oxygen interstitial close to the amorphous Al2O3/amorphous InGa3Zn2O8 interface (5.8 Å into the amorphous InGa3Zn2O8 from interface 1, bonded to 1 O at charge +2, bonded to 1 Ga + 2 In + 1 Zn at charge -2) was studied in TASK (remark: one site in one model; the glass itself may hold the carrier; the same calculation in HSE06 missed its lab check), where its transition level above valence band of amorphous InGa3Zn2O8 (+2/+1) equals 0.30 eV. Within HSE06, an O vacancy with 2 N in place of 2 O beside it near the interface of amorphous HfO2 on amorphous InGa3Zn2O8 (0.7 Å into the amorphous InGa3Zn2O8 from interface 1) (remark: one site in one model; the glass itself may hold the carrier; involves a charge at which two N have bonded as N2 or its anion; the defect moves or rebonds away from this site; includes a wider rearrangement of the stack; this method missed its lab check) is found to have a transition level above valence band of amorphous InGa3Zn2O8 (+5/0) of 2.59 eV.